Relaxed structures from a DFT study of these cases:
- tricarbonyl(trimethylenemethane)ruthenium adsorbed on a full inhibitor layer of 1-octanethiol (bound by OctSH → C8H17S* + ½ H2; 5.7 per nm²) on bare Ru(0001)
- the reaction Ru(tmm)(CO)3 → Ru(tmm)(CO)2* + CO* (Ru(tmm)(CO)3 = tricarbonyl(trimethylenemethane)ruthenium) at a full inhibitor layer of 1-octanethiol (bound by OctSH → C8H17S* + ½ H2; 5.7 per nm²) on bare Ru(0001)
- the reaction [C8H17S]* + Ru(tmm)(CO)3 → [C8H17S]Ru(tmm)(CO)2* + CO (Ru(tmm)(CO)3 = tricarbonyl(trimethylenemethane)ruthenium) at a full inhibitor layer of 1-octanethiol (bound by OctSH → C8H17S* + ½ H2; 5.7 per nm²) on bare Ru(0001)
- the reaction Ru(tmm)(CO)3 → C7H5O3Ru* + H* (by C-H scission; Ru(tmm)(CO)3 = tricarbonyl(trimethylenemethane)ruthenium) at a full inhibitor layer of 1-octanethiol (bound by OctSH → C8H17S* + ½ H2; 5.7 per nm²) on bare Ru(0001)
- tricarbonyl(trimethylenemethane)ruthenium adsorbed on a full inhibitor layer of 1-octanethiol (bound by OctSH → C8H17S* + ½ H2; 5.7 per nm²), less one molecule per cell, on bare Ru(0001)
- the reaction Ru(tmm)(CO)3 → Ru(tmm)(CO)2* + CO* (Ru(tmm)(CO)3 = tricarbonyl(trimethylenemethane)ruthenium) at a full inhibitor layer of 1-octanethiol (bound by OctSH → C8H17S* + ½ H2; 5.7 per nm²), less one molecule per cell, on bare Ru(0001)
- the reaction [C8H17S]* + Ru(tmm)(CO)3 → [C8H17S]Ru(tmm)(CO)2* + CO (Ru(tmm)(CO)3 = tricarbonyl(trimethylenemethane)ruthenium) at a full inhibitor layer of 1-octanethiol (bound by OctSH → C8H17S* + ½ H2; 5.7 per nm²), less one molecule per cell, on bare Ru(0001)
- the reaction Ru(tmm)(CO)3 → C7H5O3Ru* + H* (by C-H scission; Ru(tmm)(CO)3 = tricarbonyl(trimethylenemethane)ruthenium) at a full inhibitor layer of 1-octanethiol (bound by OctSH → C8H17S* + ½ H2; 5.7 per nm²), less one molecule per cell, on bare Ru(0001)

They can include metastable forms and reference structures, such as a clean host or a free molecule. Learned potentials proposed many of the starting structures, and made any amorphous part.

A slab (C64H136Ru100S8), relaxed in r2SCAN+rVV10 with the first 50 atoms held:
308
Lattice="13.485 0 0 -6.7425 11.6784 0 0 0 32.5" pbc="T T F"
Ru 0 1.557 6
Ru 2.697 1.557 6
Ru 5.394 1.557 6
Ru 8.091 1.557 6
Ru 10.788 1.557 6
Ru -1.349 3.893 6
Ru 1.348 3.893 6
Ru 4.045 3.893 6
Ru 6.742 3.893 6
Ru 9.439 3.893 6
Ru -2.697 6.229 6
Ru 0 6.229 6
Ru 2.697 6.229 6
Ru 5.394 6.229 6
Ru 8.091 6.229 6
Ru -4.046 8.564 6
Ru -1.349 8.564 6
Ru 1.348 8.564 6
Ru 4.045 8.564 6
Ru 6.742 8.564 6
Ru -5.394 10.9 6
Ru -2.697 10.9 6
Ru 0 10.9 6
Ru 2.697 10.9 6
Ru 5.394 10.9 6
Ru 1.348 0.779 8.126
Ru 4.045 0.779 8.126
Ru 6.742 0.779 8.126
Ru 9.439 0.779 8.126
Ru 12.136 0.779 8.126
Ru 0 3.114 8.126
Ru 2.697 3.114 8.126
Ru 5.394 3.114 8.126
Ru 8.091 3.114 8.126
Ru 10.788 3.114 8.126
Ru -1.349 5.45 8.126
Ru 1.348 5.45 8.126
Ru 4.045 5.45 8.126
Ru 6.742 5.45 8.126
Ru 9.439 5.45 8.126
Ru -2.697 7.786 8.126
Ru 0 7.786 8.126
Ru 2.697 7.786 8.126
Ru 5.394 7.786 8.126
Ru 8.091 7.786 8.126
Ru -4.046 10.121 8.126
Ru -1.349 10.121 8.126
Ru 1.348 10.121 8.126
Ru 4.045 10.121 8.126
Ru 6.742 10.121 8.126
Ru -0.002 1.548 10.247
Ru 5.395 1.548 10.25
Ru 2.701 1.556 10.234
Ru 8.09 1.554 10.236
Ru 6.754 3.897 10.247
Ru 9.444 3.894 10.24
Ru -2.688 6.218 10.239
Ru 2.698 6.227 10.228
Ru 8.094 6.232 10.219
Ru 1.355 8.552 10.249
Ru 4.045 8.567 10.234
Ru -5.398 10.892 10.246
Ru -2.708 10.906 10.231
Ru -0.012 10.901 10.231
Ru 5.402 10.887 10.222
Ru 10.792 1.554 10.256
Ru -1.348 3.927 10.29
Ru 1.355 3.89 10.268
Ru 4.039 3.891 10.254
Ru -0.008 6.209 10.262
Ru 5.397 6.233 10.261
Ru -1.356 8.548 10.272
Ru -4.041 8.568 10.259
Ru 6.754 8.561 10.26
Ru 2.709 10.907 10.263
Ru 1.359 0.748 12.31
Ru 4.066 0.745 12.325
Ru 6.753 0.791 12.292
Ru 9.444 0.764 12.327
Ru 12.149 0.777 12.309
Ru 0.007 3.082 12.317
Ru 2.692 3.116 12.334
Ru 5.398 3.106 12.294
Ru 8.106 3.112 12.318
Ru 10.796 3.083 12.328
Ru 4.062 5.42 12.314
Ru 9.415 5.441 12.275
Ru 1.375 5.466 12.314
Ru 6.752 5.459 12.326
Ru -2.733 7.82 12.345
Ru 0.006 7.842 12.322
Ru 2.728 7.783 12.309
Ru 5.441 7.796 12.338
Ru 8.073 7.813 12.289
Ru -4.066 10.079 12.289
Ru -1.353 10.124 12.319
Ru 1.354 10.119 12.293
Ru 6.795 10.135 12.29
Ru 4.066 10.157 12.32
Ru -1.3 5.441 12.607
S 4.029 8.627 14.023
S 2.684 1.46 14.053
S 8.009 1.565 14.086
S 12.051 2.239 14.13
S 5.413 4.75 14.084
S -2.968 6.194 14.084
S -0.111 9.39 14.115
S 0.337 5.842 14.315
H 1.405 3.893 15.315
H 6.573 0.313 15.525
H 10.653 0.877 15.519
H 10.022 4.32 15.466
H 12.342 0.331 15.554
C 11.69 1.203 15.638
C 7.039 1.295 15.645
H 6.254 2.056 15.612
C 9.883 5.391 15.643
H 8.811 5.607 15.622
H 5.912 6.489 15.608
H -1.231 7.941 15.638
H -4.834 11.467 15.564
C 2.11 0.854 15.708
C 0.671 4.621 15.67
C 5.275 5.609 15.712
C -0.893 8.975 15.743
H 2.718 9.635 15.707
H 4.236 5.933 15.795
C 3.437 8.813 15.758
H -1.766 9.629 15.816
H 1.16 1.371 15.868
H -0.271 4.108 15.866
H 2.887 7.892 15.965
H 2.062 5.952 16.631
H 5.049 9.985 16.576
H 4.011 0.55 16.663
H 6.686 4.331 16.719
C 3.089 1.118 16.832
H 3.373 2.178 16.824
H 5.255 8.251 16.759
H 0.876 8.426 16.814
C 4.515 9.056 16.795
H 8.648 0.59 16.876
C 7.882 1.376 16.9
C 11.932 1.982 16.913
H -0.512 2.319 16.934
H 8.418 2.334 16.93
H 11.317 2.891 16.912
H 5.001 3.878 16.947
C 5.679 4.737 16.88
C 1.145 5.404 16.884
H -1.882 5.625 16.911
C -2.95 5.877 16.918
C 0.054 9.141 16.913
H 0.508 10.139 16.897
H -3.016 6.97 16.97
H 0.395 6.169 17.124
H 2.247 3.882 17.958
H 12.225 0.241 18.141
H 6.479 0.269 18.103
H 9.898 4.178 18.094
C 1.387 4.546 18.121
H 6.394 6.328 18.139
C 2.484 0.764 18.19
H 10.601 0.903 18.228
C 7.024 1.221 18.153
C 11.66 1.18 18.179
H 6.257 2.005 18.165
C 9.87 5.274 18.154
C 5.636 5.534 18.179
H 8.806 5.548 18.162
H -1.107 7.917 18.248
C -0.657 8.918 18.243
C 3.877 9.11 18.182
H 3.213 9.983 18.243
H -4.556 11.387 18.191
H 1.562 1.344 18.329
H 0.521 3.892 18.28
H 4.667 6.047 18.252
H 3.223 8.235 18.298
H -1.494 9.626 18.335
H 3.815 2.077 19.224
H 2.457 6.051 19.246
H 4.313 0.4 19.273
C 3.435 1.055 19.346
H 5.504 8.25 19.295
H 1.108 8.375 19.348
C 4.856 9.132 19.347
H 5.519 10.003 19.27
H 8.585 0.479 19.436
C 7.828 1.275 19.444
C 12.053 1.953 19.433
H -0.347 2.12 19.422
H 11.596 2.951 19.405
H 6.812 4.178 19.375
C 5.842 4.691 19.427
C 1.601 5.376 19.382
H -1.898 5.464 19.436
H 8.389 2.22 19.485
H 5.08 3.901 19.455
C -2.965 5.729 19.454
H 0.725 6.022 19.53
H -3.003 6.824 19.513
C 0.259 9.06 19.452
H 0.688 10.07 19.473
H -4.881 10.701 20.378
H 2.74 3.953 20.535
C 1.808 4.527 20.628
H 6.438 0.184 20.676
H 12.063 0.234 20.724
C 2.816 0.923 20.735
C 6.973 1.143 20.698
C 11.672 1.26 20.731
H 6.199 1.92 20.693
H 1.001 3.785 20.689
H 9.944 4.042 20.666
C 9.876 5.138 20.701
H 8.804 5.374 20.705
C 5.76 5.51 20.706
H 4.816 6.072 20.712
H 6.558 6.265 20.707
H 3.462 8.281 20.739
C 4.133 9.15 20.688
H 3.478 10.031 20.736
H 10.581 1.167 20.79
H 1.901 1.528 20.78
H -0.842 7.75 20.753
C -0.459 8.78 20.765
H -1.344 9.426 20.839
C -4.253 11.169 21.144
H -3.323 10.586 21.175
H 3.505 1.36 21.467
H 5.735 10 21.849
H -0.196 1.989 21.945
H -1.601 3.034 21.939
C 1.83 5.328 21.923
H 2.637 6.073 21.887
H 1.3 8.345 21.93
H 5.696 8.251 21.865
C 5.055 9.14 21.897
H 8.559 0.466 21.989
C 7.781 1.243 21.983
C 12.192 1.98 21.968
H 8.319 2.201 21.999
H 5.052 3.92 21.967
H 6.795 4.116 21.985
C 5.85 4.675 21.976
H -1.896 5.443 21.97
C -2.977 5.646 21.99
H 0.895 5.898 22.01
H -3.074 6.739 22.034
C 0.407 8.978 22.001
H 0.776 10.012 22.028
H -5.937 11.56 22.426
C -4.962 11.062 22.494
H -5.175 10.007 22.699
H 2.942 3.898 23.081
H 6.425 0.151 23.244
C 6.939 1.12 23.245
H 6.15 1.881 23.227
H 1.204 3.698 23.168
H 10.041 3.946 23.222
C 1.999 4.453 23.159
C 9.907 5.035 23.249
H 8.823 5.206 23.25
C 5.739 5.513 23.242
H 4.812 6.098 23.202
C 4.296 9.17 23.217
H 3.648 10.055 23.239
H 11.952 0.278 23.251
C 11.72 1.349 23.27
H 10.628 1.419 23.328
H 6.555 6.246 23.256
H -0.653 7.618 23.28
H 3.62 8.306 23.26
C -0.33 8.666 23.297
H -1.252 9.261 23.338
H 2.672 1.06 23.563
H -3.166 11.23 23.703
C -4.173 11.655 23.656
C 5.212 9.168 24.433
H 5.894 10.023 24.411
C 7.767 1.267 24.515
H -0.049 1.864 24.489
C -1.136 1.986 24.501
H 8.282 2.232 24.534
H -1.347 3.058 24.539
H 4.956 3.956 24.533
C 5.771 4.685 24.518
C 1.967 5.244 24.458
H -1.884 5.442 24.54
C -2.966 5.601 24.523
H 2.773 5.983 24.489
H 1.424 8.331 24.525
H 5.824 8.263 24.46
C 0.509 8.928 24.539
H 8.534 0.49 24.574
H 6.709 4.13 24.603
H 1.023 5.785 24.561
H -3.137 6.678 24.591
H 0.804 9.98 24.594
H -4.664 11.453 24.61
H 2.078 4.596 25.33
H 7.151 1.199 25.413
H 11.974 1.54 25.424
H 10.099 5.137 25.417
H 5.67 5.311 25.407
H 4.646 9.216 25.366
H -0.035 8.686 25.455

A slab (C71H142O3Ru101S8), relaxed in r2SCAN+rVV10 with the first 50 atoms held:
325
Lattice="13.485 0 0 -6.7425 11.6784 0 0 0 35" pbc="T T F"
Ru 0 1.557 6
Ru 2.697 1.557 6
Ru 5.394 1.557 6
Ru 8.091 1.557 6
Ru 10.788 1.557 6
Ru -1.349 3.893 6
Ru 1.348 3.893 6
Ru 4.045 3.893 6
Ru 6.742 3.893 6
Ru 9.439 3.893 6
Ru -2.697 6.229 6
Ru 0 6.229 6
Ru 2.697 6.229 6
Ru 5.394 6.229 6
Ru 8.091 6.229 6
Ru -4.046 8.564 6
Ru -1.349 8.564 6
Ru 1.348 8.564 6
Ru 4.045 8.564 6
Ru 6.742 8.564 6
Ru -5.394 10.9 6
Ru -2.697 10.9 6
Ru 0 10.9 6
Ru 2.697 10.9 6
Ru 5.394 10.9 6
Ru 1.348 0.779 8.126
Ru 4.045 0.779 8.126
Ru 6.742 0.779 8.126
Ru 9.439 0.779 8.126
Ru 12.136 0.779 8.126
Ru 0 3.114 8.126
Ru 2.697 3.114 8.126
Ru 5.394 3.114 8.126
Ru 8.091 3.114 8.126
Ru 10.788 3.114 8.126
Ru -1.349 5.45 8.126
Ru 1.348 5.45 8.126
Ru 4.045 5.45 8.126
Ru 6.742 5.45 8.126
Ru 9.439 5.45 8.126
Ru -2.697 7.786 8.126
Ru 0 7.786 8.126
Ru 2.697 7.786 8.126
Ru 5.394 7.786 8.126
Ru 8.091 7.786 8.126
Ru -4.046 10.121 8.126
Ru -1.349 10.121 8.126
Ru 1.348 10.121 8.126
Ru 4.045 10.121 8.126
Ru 6.742 10.121 8.126
Ru -0.002 1.542 10.245
Ru 5.389 1.549 10.246
Ru 2.702 1.557 10.23
Ru 8.092 1.558 10.236
Ru 1.349 3.894 10.248
Ru 4.051 3.901 10.224
Ru 6.76 3.897 10.243
Ru 9.441 3.896 10.242
Ru 0.005 6.216 10.231
Ru 2.691 6.23 10.22
Ru 5.397 6.237 10.249
Ru 8.092 6.242 10.239
Ru -4.051 8.575 10.237
Ru 4.04 8.566 10.234
Ru -5.392 10.899 10.242
Ru -2.702 10.921 10.234
Ru -0.003 10.898 10.222
Ru 5.399 10.896 10.243
Ru 10.79 1.552 10.26
Ru -1.353 3.921 10.278
Ru -2.682 6.216 10.263
Ru -1.336 8.536 10.285
Ru 1.333 8.543 10.272
Ru 6.745 8.569 10.265
Ru 2.706 10.9 10.258
Ru 1.384 0.796 12.307
Ru 6.76 0.799 12.275
Ru 9.43 0.758 12.323
Ru 12.136 0.79 12.307
Ru 0.011 3.087 12.296
Ru 2.7 3.123 12.294
Ru 5.393 3.117 12.288
Ru 8.099 3.103 12.322
Ru 10.805 3.067 12.322
Ru 1.438 5.412 12.294
Ru 4.071 5.419 12.294
Ru 9.427 5.442 12.288
Ru 6.744 5.468 12.316
Ru -2.73 7.787 12.292
Ru 2.748 7.788 12.309
Ru 5.405 7.789 12.304
Ru -4.073 10.089 12.342
Ru -1.307 10.122 12.325
Ru 1.358 10.128 12.288
Ru 4.051 10.132 12.313
Ru 6.754 10.155 12.318
Ru 4.06 0.793 12.358
Ru 8.072 7.793 12.358
Ru 0.01 7.83 12.544
Ru -1.426 5.408 12.552
H -2.665 10.823 13.304
C -4.435 8.859 13.917
S 0.222 6.04 13.997
S 7.967 1.55 14.104
S 2.598 1.712 14.09
S 5.414 4.699 14.066
S 3.902 8.684 14.115
S 11.993 2.169 14.182
S -0.13 9.465 14.159
S -3.045 5.769 14.298
H -3.642 8.306 14.44
H -6.033 11.074 14.452
C 7.785 8.897 14.657
C 7.045 10.131 14.82
H 5.999 10.092 15.093
H 9.995 3.615 15.342
H 11.26 0.215 15.404
H 6.429 0.289 15.451
H 6.135 2.033 15.546
H -1.653 8.138 15.455
H 2.637 10.153 15.531
C 6.905 1.259 15.611
H 1.037 2.683 15.586
C 9.816 4.646 15.641
H 8.736 4.816 15.611
H 4.927 6.398 15.621
H 7.861 6.912 15.553
C 7.338 7.863 15.563
C 11.285 1.275 15.666
H 10.255 1.629 15.74
H -0.543 4.691 15.717
C 4.871 5.312 15.71
H 6.266 7.806 15.711
H 2.143 8.466 15.693
C -1.152 9.087 15.66
C 3.003 9.135 15.686
H -1.902 9.871 15.66
C 1.847 1.972 15.765
H 3.818 5.037 15.789
C -0.093 5.687 15.76
H 1.4 1 15.982
H -0.866 6.389 16.071
H 1.791 4.913 16.414
H 6.763 4.81 16.609
H 1.641 6.645 16.646
C 1.091 5.7 16.7
Ru -5.272 9.514 16.716
H 3.732 1.884 16.808
C -3.853 10.762 16.805
H 8.466 0.536 16.892
H -0.49 0.963 16.927
C 7.692 1.313 16.901
C 12.075 1.553 16.929
C 2.769 2.385 16.903
H -1.102 2.607 16.947
H 2.974 3.458 16.874
C 5.697 4.771 16.859
H 0.416 8.287 16.885
C 3.837 8.998 16.942
C -0.34 9.073 16.936
H 4.665 9.717 16.934
H 8.216 2.274 16.964
H 5.45 3.715 17.01
C 10.416 5.02 16.986
H -2.85 6.095 16.995
H 4.297 8.005 16.98
H 0.209 10.017 17.03
O -2.9 11.401 16.973
H -2.111 4.511 17.114
C -4.494 8.384 17.983
H 6.26 0.191 18.071
H 1.669 1.004 18.127
C 6.809 1.137 18.136
H 0.027 4.503 18.13
C 0.552 5.467 18.111
C 5.435 5.553 18.145
H 5.937 6.528 18.085
H -1.734 7.896 18.077
C 7.061 10.08 18.098
H 10.977 0.195 18.196
C 11.277 1.252 18.192
H 10.347 1.832 18.181
H 6.045 1.923 18.153
C 2.109 2.002 18.233
H 9.165 3.701 18.171
C 9.549 4.727 18.204
H 8.676 5.388 18.196
H 4.361 5.767 18.227
H 2.182 8.445 18.198
C -1.214 8.856 18.165
C 2.985 9.189 18.198
H -1.995 9.618 18.192
H 2.485 10.166 18.162
H -0.219 6.219 18.319
H 1.263 2.672 18.43
O -4.175 7.725 18.876
H 2.336 4.725 19.075
O 6.677 10.437 19.132
C 1.568 5.488 19.242
H 3.853 1.275 19.258
H 6.939 4.547 19.327
H 2.092 6.453 19.262
H 8.367 0.387 19.422
C 7.61 1.183 19.431
C 3.025 1.969 19.449
C 5.878 4.813 19.4
H -2.599 5.89 19.414
H -0.527 0.947 19.495
C 12.052 1.553 19.467
H 8.171 2.126 19.476
H -1.095 2.598 19.451
H 5.336 3.862 19.458
H -2.346 4.162 19.523
C 10.359 4.931 19.478
H 0.26 8.071 19.534
H 4.35 8.129 19.477
C -0.452 8.902 19.48
C 3.788 9.071 19.486
H 0.154 9.817 19.521
H 4.538 9.863 19.519
H 3.48 2.954 19.617
H 1.779 0.575 20.508
H 0.349 4.282 20.535
C 0.877 5.245 20.579
H -2.02 7.966 20.623
H -2.069 9.714 20.64
H 6.189 0.118 20.651
H 10.766 0.313 20.664
C 6.754 1.059 20.683
C 11.237 1.304 20.728
C 2.268 1.539 20.701
H 6.005 1.86 20.689
C 5.633 5.607 20.675
H 0.094 6.002 20.72
H 4.595 5.965 20.681
H 6.263 6.507 20.674
C -1.382 8.857 20.685
C 2.942 9.141 20.749
H 2.354 10.069 20.747
H 10.411 2.025 20.784
H 8.976 3.968 20.819
C 9.556 4.9 20.767
H 8.824 5.718 20.762
H 2.208 8.327 20.756
H 1.454 2.252 20.891
H 2.585 4.49 21.655
H 3.912 0.671 21.792
C 1.802 5.249 21.787
H 5.227 3.924 21.945
H 6.91 4.413 21.939
C 5.885 4.803 21.944
H -2.448 5.93 21.939
H 2.323 6.214 21.852
H 8.32 0.322 21.967
H 12.834 0.588 21.973
C 7.567 1.121 21.969
C 3.127 1.421 21.952
C 12.07 1.374 22
H 8.134 2.062 21.995
H -0.864 2.325 22.025
H -2.315 4.185 21.995
C 10.443 5.008 22
H 4.385 8.164 22.012
C -0.647 8.867 22.017
C 3.776 9.077 22.022
H 4.49 9.911 22.032
H 3.65 2.37 22.132
H -0.006 7.978 22.088
H 0.036 9.727 22.053
H 1.796 0.109 23.012
H 0.522 4.029 23.003
C 1.054 4.985 23.088
H 6.144 0.081 23.195
H 10.656 0.317 23.225
C 6.715 1.016 23.225
C 2.317 1.057 23.191
H 5.972 1.821 23.221
C 5.649 5.601 23.219
H 0.277 5.748 23.218
H 4.624 5.99 23.209
H 6.307 6.479 23.222
H -2.275 8.067 23.169
C -1.58 8.914 23.219
H -2.201 9.815 23.153
C 11.243 1.242 23.272
H 1.532 1.808 23.335
H 10.51 2.057 23.311
C 9.674 4.989 23.313
H 8.962 5.823 23.329
H 2.235 8.266 23.282
C 2.936 9.11 23.291
H 2.311 10.012 23.286
H 9.069 4.075 23.358
H 2.741 4.197 24.194
C 1.965 4.958 24.307
H 3.919 0.17 24.359
H 2.466 5.92 24.445
H 12.801 0.414 24.533
C 3.16 0.95 24.454
C 7.531 1.08 24.509
C 12.093 1.248 24.534
H 5.219 3.907 24.501
H -2.198 4.219 24.538
H 6.904 4.418 24.533
C 5.875 4.781 24.481
C -2.898 5.059 24.529
H -2.306 5.979 24.522
C -0.833 8.894 24.545
H 8.261 0.266 24.553
H 8.087 2.019 24.573
H -0.806 2.169 24.609
H -0.233 7.984 24.643
H 4.38 8.162 24.601
C 3.773 9.071 24.562
H -0.148 9.743 24.622
H 4.456 9.923 24.606
H 3.682 1.888 24.659
H 1.411 4.737 25.221
H 2.547 0.715 25.327
H 6.895 1.008 25.393
H 11.481 1.168 25.435
H 5.679 5.364 25.383
H -1.515 8.936 25.396
H 10.023 5.034 25.463
H 3.149 9.096 25.458
